DFT results

Rh3Cu6InSn2 (C2/m) / optB88-vdW / mean density of states in a window of roughly ±0.4 eV centred on E_F: 0.375 states/eV per atom